Computed values

DFT (r2SCAN) gives the (101) face of powellite (calcium molybdate) a surface energy σ of 0.68 J m⁻².